DFT results

formula, space group, case, method, remark, result, measured
La4AsPSe2, C2, -, hybrid DFT (HSE06), -, calculated energy gap 0.0 eV, -
ScLaSe₂(11-20) slab, R-3m, d_slab = 15.9 Å, DFT (r2SCAN), -, specific surface energy 0.9 J m⁻², -
B₁₂SbP, R3m, -, PBEsol+D3, -, calculated energy gap 2.6 eV, -
Al₂GaInP₄, Pmm2, "neutral In-on-Al antisite defect (In_Al), supercell of 64 atoms", DFT (r2SCAN), -, mean outward relaxation of the nearest neighbours around the defect 0.144 Å; max. displacement of host atoms 0.148 Å, -
CrSb3S8, R-3m, -, rVV10, -, density of states within about 0.4 eV of the Fermi energy 0.320 states/eV per atom; spin polarization ratio near the Fermi energy -9.26 %; maximum atom-resolved spin moment 2.143 μB, -
cubic BN, -, "copper-for-boron substitution, 1 in 27", DFT (r2SCAN), -, calculated max. energy gap near E_F 3.444 eV; calculated highest occupied to lowest unoccupied eigenvalue gap 0.000 eV, "undoped BN (zincblende, F-43m): band gap 6.4 eV (300 K)"
Nb2Au, P4/nmm, -, DFT-LDA, -, density of states within about 0.2 eV of the Fermi energy 0.853 states/eV per atom, -
In₄CuAg₂(110) slab, C2/m, d_slab = 12.2 Å, DFT (PBEsol), -, specific surface energy 0.9 J m⁻², -
PdPtZrMg, F-43m, -, hybrid DFT (HSE06), doubtful: it includes the strain energy of another functional's geometry, ΔH_f -1.0 eV/atom, -
RuZr₂Ge₂, P4/mbm, "neutral Zr-on-Ru antisite defect (Zr_Ru), supercell of 30 atoms", v2-sregTM, -, density of states within about 0.4 eV of the Fermi energy 0.535 states/eV per atom, -
CoCeGe, P4/nmm, -, PBEsol+SOC, -, density of states within about 0.2 eV of the Fermi energy 1.815 states/eV per atom; maximum atom-resolved spin moment 0.612 μB; magnitude of the largest atomic orbital magnetic moment 0.255 μB, -
ZrMnCuS₄, Imma, -, DFT-LDA, -, density of states within about 0.4 eV of the Fermi energy 0.346 states/eV per atom; spin polarization ratio near the Fermi energy 57.89 %; maximum atom-resolved spin moment 3.972 μB, -
Mo4Cr2S4AsSe7, Cm, middle pair, rVV10, doubtful, cell spin magnetic moment 0.226 μB; maximum atom-resolved spin moment 1.372 μB, -
Cs₅F₄Cl(110) slab, C2/m, d_slab = 8.1 Å, hybrid DFT (HSE06), -, electron affinity χ 0.7 eV, -
Sb₄Se₃Te₃, Immm, -, hybrid DFT (HSE06), -, calculated energy gap 0.0 eV, Sb2Se1.5Te1.5 (alloy): optical gap 0.09 eV (optical properties)
PtPd6Au2, C2/m, "(100) surface, 16.7 Å film", BEEF-vdW, doubtful: it includes the strain energy of another functional's geometry, specific surface energy 1.4 J m⁻², -
Sr₂SbBr, I4₁/amd, -, DFT (PBEsol), -, K_0 28 GPa, -
Bi₂TiZr₆, P-62m, "Hf-for-Zr substitution (Hf_Zr) (14-fold site), with 8.33% hafnium", hybrid DFT (HSE06), -, density of states within about 0.4 eV of the Fermi energy 0.534 states/eV per atom, -
InNi₂Cu, Cmcm, -, AM05, doubtful: it includes the strain energy of another functional's geometry, ΔH_f -0.1 eV/atom, -
MgTe, F-43m, "Ge-for-Te substitution (Ge_Te), on 1 of 16 sublattice sites", WC, -, cell spin magnetic moment 2 μB; maximum atom-resolved spin moment 1.020 μB, -
Sr₂TeH₂(100) slab, I4/mmm, d_slab = 6.2 Å, DFT (r2SCAN), -, E_vac − E_F 3.2 eV, -
Sn₂CdPbSe₄, P2/m, "I-for-Se substitution (I_Se) (next to 1 Cd, 2 Pb and 3 Sn), on 1 of 16 sublattice sites", WC, doubtful: it includes the strain energy of another functional's geometry, ΔE_sub 0.7 eV, -
Zr₃HfSeTe₇, Pm, "S-for-Te substitution (S_Te) (site 5 of 7), on 1 of 14 sublattice sites", rVV10, -, density of states within about 0.4 eV of the Fermi energy 0.284 states/eV per atom, -
MoZrN₂, R-3, "Nb-for-Zr substitution (Nb_Zr) (site 2 of 2), on 1 of 12 sublattice sites", DFT (PBEsol), -, density of states within about 0.4 eV of the Fermi energy 0.320 states/eV per atom, -
Al₂Ta₃ZrC₂(11-20) slab, P3m1, d_slab = 7.8 Å, vdW-DF3-opt2, -, E_vac − E_F 3.8 eV, -
Pd5In, R32, "Zn substituting for Pd (next to 2 In and 10 Pd), 1 in 20", DFT (PBEsol), -, ΔE_sub -0.8 eV, -
In₇As₂Sb₅, P1, "Se-for-As substitution (Se_As) (site 2 of 2), on 1 of 4 sublattice sites", r2SCAN+SOC, doubtful: it includes the strain energy of another functional's geometry, ΔE_sub -0.1 eV, -
Ti₃HfAs₂P₂, P3m1, "C-for-P substitution (C_P) (next to 6 Ti), on 1 of 8 sublattice sites", vdW-DF-cx, doubtful: it includes the strain energy of another functional's geometry, ΔE_sub 1.3 eV, -
Pb₇S₃Se₄, C2/m, "P-for-S substitution (P_S) (site 1 of 2), on 1 of 9 sublattice sites", hybrid DFT (HSE06), doubtful: it includes the strain energy of another functional's geometry, ΔE_sub 2.0 eV, -
SnIn₁₂Ca₃, P4/mmm, -, DFT (r2SCAN), -, density of states within about 0.4 eV of the Fermi energy 0.454 states/eV per atom, -
Sn5S9Se, P3m1, "Ge substituting for Sn (site 5 of 5), 1 in 15", HSE06+D3(BJ), -, calculated max. energy gap near E_F 1.346 eV; calculated highest occupied to lowest unoccupied eigenvalue gap 1.346 eV, -
Ga₂Ca₈Si(110) slab, C2/m, d_slab = 9.9 Å, BEEF-vdW, doubtful: it includes the strain energy of another functional's geometry, specific surface energy 0.7 J m⁻², -